Computed values

PBE run on Mn₃AuZn₂ (No. 65) (remark: doubtful: it includes the strain energy of another functional's geometry) finished: enthalpy of formation = 0.05 eV/atom
PBE+D3(BJ) run on ordered W₀.₅Mo₀.₅S₂ (No. 187), at 0.5 GPa finished: unit-cell edge length a = 3.146 Å, c = 12.02 Å, mass density = 6.578 g/cc, mean nearest-neighbour (NN) spacing = 2.402 Å, minimum first-shell coordination distance d_min of W = 2.406 Å, distance from W to its farthest first-shell neighbor = 2.406 Å
PET-OMAD-S (machine-learned potential) run on PtZnAl2 (P-3m1) (remark: without LO-TO splitting) finished: ω_max(Γ) = 269 cm-1
LDA run on luzonite-type In3GaAs4 (P-43m) finished: enthalpy of formation = -0.22 eV/atom
CHGNet 0.3.0 (machine-learned potential) run on Ta5NbC6 (Pmmm), +3% biaxial strain in the (001) plane finished: strain energy per atom = 16.61 meV/atom, average of the two in-plane principal stresses (tension taken as positive) = 8.372 GPa
PBEsol run on LiMg₆MnO₈ (No. 123), +1% biaxial strain in the (100) plane finished: cell volume per atom = 9.4 Å3/atom
PBE run on Hf3Bi2S3 (P-62m) finished: enthalpy of formation = -0.79 eV/atom
PBEsol run on ordered Ge₀.₅₆₂₅Si₀.₄₃₇₅ (No. 6), -1.2% biaxial strain in the (100) plane finished: unit-cell edge length a = 6.846 Å, lattice constant b = 3.890 Å, c = 12.75 Å, mass density = 4.160 g/cc, mean nearest-neighbour (NN) spacing = 2.375 Å, minimum first-shell coordination distance d_min of Si = 2.332 Å